DFT results

Formula; Symmetry; Case; Functional; Remark; Result
MgHf2Zr; No. 25; -; PBE; -; electronic density of states near the Fermi level (within about 0.4 eV) 1.015 states/eV per atom
B2 MgAg; No. 221; -; r²SCAN; -; electronic density of states near the Fermi level (within about 0.4 eV) 0.272 states/eV per atom
TaMoS4; No. 164; -; LDA; -; electronic density of states near the Fermi level (within about 0.4 eV) 0.323 states/eV per atom
PtTe; No. 166; neutral vacant Te site, biaxial ε_∥ = -1% on (0001), 28 atoms/cell; PBE; -; electronic density of states near the Fermi level (within about 0.4 eV) 0.519 states/eV per atom
CaFe2As2; Fmmm; -; PBE; doubtful; electronic density of states near the Fermi level (within about 0.4 eV) 0.690 states/eV per atom
ZrCo2; Fd-3m; neutral Zr vacancy, 24-atom cell; PBEsol; -; electronic density of states near the Fermi level (within about 0.4 eV) 1.347 states/eV per atom
InGaNAs; No. 160; Cd-on-In substitution, site fraction 1/7; PBE; -; electronic density of states near the Fermi level (within about 0.4 eV) 0.128 states/eV per atom
YB2C2; P4/mbm; Ta substituting for Y, 1 in 8; LAK; -; electronic density of states near the Fermi level (within about 0.4 eV) 0.147 states/eV per atom
ZnSnCTe; No. 160; neutral antisite Te on the Zn sublattice, 28 atoms per supercell; PBE; -; electronic density of states near the Fermi level (within about 0.4 eV) 0.246 states/eV per atom
Pt; Fm-3m; neutral N interstitial, 27-atom cell; r²SCAN; doubtful; electronic density of states near the Fermi level (within about 0.4 eV) 1.270 states/eV per atom
WMo2ReS8; No. 44; N-on-S substitution (site 4 of 4), 12.5% N-doped; optB88-vdW; -; electronic density of states near the Fermi level (within about 0.4 eV) 0.105 states/eV per atom
cubic antiperovskite Cu3PdN; -; -; PBE; -; electronic density of states near the Fermi level (within about 0.4 eV) 0.139 states/eV per atom
HfZr2N3; No. 139; W-on-Hf substitution, site fraction 1/5; r²SCAN; -; electronic density of states near the Fermi level (within about 0.4 eV) 0.316 states/eV per atom
In2SbBi; -; Si-on-Bi substitution (site 2 of 3) in a sheet, site fraction 1/6; PBEsol; doubtful; electronic density of states near the Fermi level (within about 0.4 eV) 0.342 states/eV per atom
MoRe3S4Te4; R3m; -; SCAN; doubtful; electronic density of states near the Fermi level (within about 0.4 eV) 0.251 states/eV per atom
CrMoCN; P-6m2; Si substituting for C, 1 in 8; PBEsol; -; electronic density of states near the Fermi level (within about 0.4 eV) 0.426 states/eV per atom
Ni2GeSi; No. 11; -; r²SCAN; -; electronic density of states near the Fermi level (within about 0.4 eV) 0.303 states/eV per atom
TaFe2; No. 194; -; PBE; doubtful; "electronic density of states near the Fermi level (within about 0.4 eV) 1.240 states/eV per atom; spin polarization P close to the Fermi level 0.52 %; largest single-site spin moment (m_max) 0.790 μ_B"
CoCuAl2; No. 123; Si-on-Al substitution, site fraction 1/16; r²SCAN; doubtful: the cells may be in different spin or electronic states, so their differences needn't come from the stated change; "electronic density of states near the Fermi level (within about 0.4 eV) 0.258 states/eV per atom; spin polarization P close to the Fermi level 1.31 %; total spin magnetic moment of the cell 4.816 μ_B; largest single-site spin moment (m_max) 0.781 μ_B"
Co2NiSi6; No. 164; -; optB88-vdW; -; electronic density of states near the Fermi level (within about 0.4 eV) 0.245 states/eV per atom
Rh2CoNiAl4; No. 123; neutral antisite Al on the Co sublattice, 32 atoms per supercell; r²SCAN; -; "electronic density of states near the Fermi level (within about 0.4 eV) 0.382 states/eV per atom; spin polarization P close to the Fermi level 12.78 %; largest single-site spin moment (m_max) 0.996 μ_B"
NiAs-type AlAs; -; -; MS2; doubtful; electronic density of states near the Fermi level (within about 0.4 eV) 0.191 states/eV per atom
Ga2AlN2As; P3m1; neutral As vacancy, 24-atom cell; LDA; -; electronic density of states near the Fermi level (within about 0.4 eV) 0.208 states/eV per atom
Ta6CN2; No. 162; neutral vacant Ta site, 27 atoms per supercell; PBEsol; -; electronic density of states near the Fermi level (within about 0.4 eV) 0.373 states/eV per atom
FeCo7; P4/mmm; Au substituting for Co (site 2 of 4), 7.14% Au; PBEsol; -; "electronic density of states near the Fermi level (within about 0.4 eV) 1.153 states/eV per atom; spin polarization P close to the Fermi level -56.67 %; total spin magnetic moment of the cell 26.04 μ_B; largest single-site spin moment (m_max) 2.474 μ_B"
TaMoSe3Te; P3m1; -; rVV10; doubtful; electronic density of states near the Fermi level (within about 0.4 eV) 0.426 states/eV per atom
epsilon-W2C; -; neutral vacant W site, 27 atoms per supercell; rVV10; -; electronic density of states near the Fermi level (within about 0.4 eV) 0.478 states/eV per atom
Ti2NbN3; No. 139; -; r²SCAN; -; electronic density of states near the Fermi level (within about 0.4 eV) 0.427 states/eV per atom
VWO4; Pc; -; revPBE; -; "electronic density of states near the Fermi level (within about 0.4 eV) 0.363 states/eV per atom; spin polarization P close to the Fermi level 0.92 %; largest single-site spin moment (m_max) 1.591 μ_B"
InBi; No. 129; Ge-on-In substitution, 25% Ge-doped; r²SCAN; -; electronic density of states near the Fermi level (within about 0.4 eV) 0.335 states/eV per atom
FeSb3; Im-3; neutral Fe-on-Sb antisite, 32-atom cell; r²SCAN; -; "electronic density of states near the Fermi level (within about 0.4 eV) 0.550 states/eV per atom; spin polarization P close to the Fermi level -54.06 %; total spin magnetic moment of the cell 13.43 μ_B; largest single-site spin moment (m_max) 3.177 μ_B"
SnCdSeTe; No. 160; -; PBEsol; -; electronic density of states near the Fermi level (within about 0.4 eV) 0.206 states/eV per atom